[r2SCAN, of the electrons alone, at long wavelengths] Li3Sc(BO3)2 [P21/c]: RI = 1.715, optical birefringence = 0.069